Computed values

| Compound | Symmetry | Theory | Remark | Result |
|---|---|---|---|---|
| Ca2MgO6W | I4/m, tetragonal | DFT (r2SCAN) | - | gap slope with pressure 14.9 meV/GPa; calculated gap slope with log volume -2.21 eV; calculated least direct gap slope with log volume -2.27 eV; hydrostatic bulk modulus 148 GPa |
| Br3Li13N10P4 | Fm-3m, cubic | DFT (r2SCAN) | - | gap slope with pressure 61.6 meV/GPa; calculated gap slope with log volume -4.25 eV; calculated least direct gap slope with log volume -4.57 eV; hydrostatic bulk modulus 69.0 GPa |
| C5H13Cl3N2Zn | P21 | r²SCAN+rVV10 | - | gap slope with pressure 110 meV/GPa; calculated gap slope with log volume -1.61 eV; calculated least direct gap slope with log volume -1.76 eV; hydrostatic bulk modulus 14.7 GPa |
| O16P4Sb3Sn | Pm, monoclinic | DFT (r2SCAN) | - | gap slope with pressure -42.8 meV/GPa; calculated gap slope with log volume 1.10 eV; calculated least direct gap slope with log volume 0.59 eV; hydrostatic bulk modulus 25.6 GPa |
| Y6CoBr10 | P-1 | r²SCAN+rVV10 | - | gap slope with pressure -7.9 meV/GPa; calculated gap slope with log volume 0.18 eV; calculated least direct gap slope with log volume 0.10 eV; log moment slope with log volume 0.54; hydrostatic bulk modulus 22.8 GPa |
| Pr2SiO4Te | P21/c | DFT (r2SCAN) | 4f levels left out | gap slope with pressure -9.5 meV/GPa; calculated gap slope with log volume 0.75 eV; calculated least direct gap slope with log volume 0.75 eV; hydrostatic bulk modulus 78.5 GPa |
| HKO7S2 | P21/c, monoclinic | DFT (r2SCAN) | - | gap slope with pressure 126 meV/GPa; calculated gap slope with log volume -2.08 eV; calculated least direct gap slope with log volume -2.18 eV; hydrostatic bulk modulus 16.6 GPa |
| Li3SbO4 | P2/c | DFT (r2SCAN) | - | gap slope with pressure 44.3 meV/GPa; calculated gap slope with log volume -4.28 eV; calculated least direct gap slope with log volume -4.79 eV; hydrostatic bulk modulus 96.4 GPa |
| NaO8S2Sc | C2/m, monoclinic | DFT (r2SCAN) | - | gap slope with pressure -6.4 meV/GPa; calculated gap slope with log volume 0.18 eV; calculated least direct gap slope with log volume 0.18 eV; hydrostatic bulk modulus 28.0 GPa |
| H6InIr | C2, monoclinic | r²SCAN+rVV10 | - | gap slope with pressure -89.6 meV/GPa; calculated gap slope with log volume 1.82 eV; hydrostatic bulk modulus 20.3 GPa |
| Cl2CoH6N2 | C2/m, monoclinic | r²SCAN+U+rVV10 | - | gap slope with pressure -49.8 meV/GPa; calculated gap slope with log volume 1.33 eV; calculated least direct gap slope with log volume 1.40 eV; log moment slope with log volume 0.02; hydrostatic bulk modulus 26.8 GPa |
| C7H8N2O4 | P-1, triclinic | r²SCAN+rVV10 | - | gap slope with pressure -358 meV/GPa; calculated gap slope with log volume 4.97 eV; calculated least direct gap slope with log volume 4.97 eV; hydrostatic bulk modulus 13.9 GPa |